With r2SCAN-D4//ωB97X-D3(BJ), we obtain for gaseous V(O)Me⁻ (quartet, anion of: methyloxovanadium) (remark: the doublet is spin-contaminated, so the true gap may differ much) an E$_{el}$(doublet) − E$_{el}$(quartet) of 0.31 eV.
With one-shot HSE06 on r2SCAN+rVV10 orbitals and geometries, we obtain for an unsupported 8-cation-layer (101) slab cleaved from ferroelectric o-HfO$_2$ (Pca21) (polar axis: c, adsorbed NH$_3$: 1 per face, cell area: 36 Å²) (remark: not checked against measurements; it may have no barrier to the lower form; sensitive to the arrangement of H; only metastable; the k-mesh can miss a band edge) an electron affinity E$_{vac}$ − E$_C$ (bulk E$_C$, surface with positive bound polarization charge) of 0.04 eV and an electron affinity from the bulk CBM at the negative polar surface of 2.28 eV.